First-principles data

## ordered Mg₀.₂₅Hg₀.₇₅Te [P-43m]
r2SCAN+rVV10 results
calculated E_gap: 0.4 eV